Computed values

## α-Al2O3 (R-3c), C on Al's site next to a vacancy of Al, charge 0, spin 1, about C1 symmetry, nucleus: Al with 6 O at 1.89 to 1.95 Å, part of the defect, 3.71 Å from the atom with the most spin
DD-PBE0 on HSE06 geometries results
remark: the ground state is unsure; the isotropic part lacks core polarization
isotropic component of the aluminum-27 hyperfine interaction: -0.15 MHz
axial part b of the aluminum-27 hyperfine interaction (A∥ = A_iso + 2b): 0.23 MHz

## amorphous InGaZnO4, O atom (bonded to 3 Ga; 2.78 Å from the defect) at interstitial H (charge -1; as a hydroxyl; nearest metals Ga at 2.4 Å, Ga at 2.4 Å, Zn at 2.6 Å, Zn at 3.1 Å and Zn at 3.1 Å)
LAK on r2SCAN geometries results
remark: such values missed their lab check; a learned potential made the glass; metals trap two of the electrons, and in HSE06 such forms are almost never as stable as charge +1; includes a lasting rearrangement of the glass
¹⁷O C_Q: 5.92 MHz

## Hf5Ge3 (P6_3/mcm, hexagonal), cell and coordinates from the r²SCAN meta-GGA
LAK + Boltzmann transport with a constant mean free path results
remark: the same calculation in r2SCAN missed its lab check
ordinary Hall coefficient R0 at 295 K in a weak field parallel to a (negative for electron-like carriers): -2.04 ×10⁻¹⁰ m³/C
normal Hall coefficient at 295 K in a weak magnetic field parallel to c (negative for n-type conduction): 2.39 ×10⁻¹⁰ m³/C
direction-averaged ordinary low-field Hall coefficient RH at 295 K (negative for electrons): -0.563 ×10⁻¹⁰ m³/C

## gaseous SiMe(NCO)⁻, doublet, anion of: (isocyanato)(methyl)silicon
ωB97X-D3(BJ) results
central atom–ligand distance d(Si–C): 1.946 angstrom
distance between the silicon and nitrogen atoms: 1.843 angstrom
bond angle ∠(C–Si–N): 95 degrees

## Si(100)(2×1) with 0.5 ML OH and 0.5 ML H paired on each dimer, with OH confined to one side of the row, C atom (in C5H2F6O2; bonded to H and 2 C) of reacted hexafluoroacetylacetone (enol) (inserted into a surface Si-Si bond), adsorbate coverage of 0.85 per nm²
r2SCAN ΔSCF on r2SCAN+rVV10 geometries results
remark: its lab check passed, but had no case like this; other products may be lower
binding energy Eb of the carbon 1s level with respect to the vacuum level of the surface without adsorbates (calibrated to one measured line): 289.35 eV

## Ru2Al3 (I4/mmm, tetragonal)
PBEsol results
remark: not checked against measurements
ballistic conductance per unit area across the (001) plane: 0.290 ×10¹⁵ S/m²
ballistic conductance per unit area across the (100) plane: 0.494 ×10¹⁵ S/m²
ballistic conductance per unit area across the (110) plane: 0.521 ×10¹⁵ S/m²
ballistic conductance per unit area across the (101) plane: 0.487 ×10¹⁵ S/m²
ballistic conductance per unit area across the (111) plane: 0.517 ×10¹⁵ S/m²
direction-averaged specific Sharvin conductance: 0.449 ×10¹⁵ S/m²

## neon–selenium neutral-atom pair in isolation, pair energy minus the sum of the isolated-atom energies, lowest state found
scalar-relativistic LDA results
remark: not checked against measurements
interatomic potential at 0.45 Å: 932.7 eV
interatomic potential at 0.5 Å: 691.0 eV
interatomic potential at 0.6 Å: 403.6 eV
interatomic potential at 0.7 Å: 240.3 eV
interatomic potential at 0.8 Å: 141.3 eV
interatomic potential at 0.9 Å: 83.45 eV

## cleavage of bromine from surface-bound SiBrI, with SiI and Br both staying adsorbed, on TaSi2(10-12) terminated by silicon
harmonic transition-state theory on r2SCAN+rVV10//rev-vdW-DF2 results
remark: the same calculation in rev-vdW-DF2 missed its lab check on barriers
log10 of the forward rate coefficient in s⁻¹ at 200 °C: 10.2
log10 of the forward rate coefficient in s⁻¹ at 300 °C: 10.6
log10 of the forward rate coefficient in s⁻¹ at 400 °C: 10.9
log10 of the reverse rate constant in s⁻¹ at 300 °C, per site at unit coverages: 2.8

## hydroxyl-covered monoclinic HfO2(-111) with OH densities of 2.3 nm⁻² (terminal) and 2.3 nm⁻² (bridging), C atom (in C2H6HfN; bonded to 3 H and N; one of 2 alike) of the adsorbed product of the step O-H* + (O)2Hf(NMe2)2* → (O)3Hf(NMe2)* + HNMe2 (earlier: Hf(NMe2)4 binds at O-H and loses NMe2 as HNMe2, then the grafted group loses NMe2 as HNMe2 to another O-H), adsorbate coverage of 0.76 per nm²
r2SCAN on r2SCAN+rVV10 geometries results
remark: the product may have lower forms
Bader charge on C in the ground state: 0.42 e
Bader charge of C with the core hole (hole charge included): -0.73 e
adsorbate Bader electron gain in the core-hole state (overstates charge transfer): 0.16
range of initial-state C 1s core-level shifts among like atoms (max − min): 0.21 eV

## gas-phase reaction GeMe3(vinyl) → GeHMe3 + C2H2
transition-state theory on ωB97M(2)//PBE0-D3(BJ) results
remark: not checked against measurements
log10 k∞ (s⁻¹) at 200 °C: -26.8
log10 k∞ (s⁻¹) at 300 °C: -19.8
log10 k∞ (s⁻¹) at 400 °C: -14.8

## Mo/2H-MoS2 (adatom on a free-standing monolayer, εxx = εyy = +2%)
HSE06 results
remark: the same atoms are lower as another defect; the spin is unsure; such sites, shapes and spins missed their lab check
net magnetic moment from spin at q = 0: 4 Bohr magnetons

## Ir(PF3)2* dissociation into Ir(PF3)* and PF3* on Ir(111)
optB88-vdW//rev-vdW-DF2 results
remark: this method puts whole depositions too far uphill
ΔEr (each adsorbed species calculated separately): 0.06 eV